Simulation summary

crystal & space group & method & remark & result \\
\hline
orthorhombic NbCoSi2 & Pbam, orthorhombic & r2SCAN meta-GGA & the magnetic order is undecided & largest atomic moment 0.33 μB; magnetisation 0.05 T; size of the spin polarisation at Fermi level 17 %; lead of parallel spins over the best other order 2 meV per magnetic atom \\
Sr2CaF6 & I4/mmm & r2SCAN+rVV10 & - & net moment 0.0 μB/atom \\